Ni6CrMo (space group Fmmm, No. 69) by DFT-r2SCAN -> average volume of molybdenum atoms by Bader partitioning 13.2 Å³, average volume of chromium atoms by Bader partitioning 9.8 Å³, average volume of nickel atoms by Bader partitioning 11.2 Å³
CsSnI4 (space group Cmcm) by r2SCAN+rVV10 -> average volume of cesium atoms by Bader partitioning 42.9 Å³, average volume of tin atoms by Bader partitioning 20.9 Å³, average volume of iodine atoms by Bader partitioning 51.3 Å³